Computed values

PBEsol gives monoclinic YWN3 in P21/m a polycrystalline shear modulus in the Voigt-Reuss-Hill approximation of 41.54 GPa, an isotropic Young's modulus in the Voigt–Reuss–Hill (VRH) scheme of 108.8 GPa, a Hill-averaged Poisson ratio of 0.310, a polycrystalline longitudinal sound velocity of 4.710 km/s and a v_t (polycrystal) of 2.474 km/s.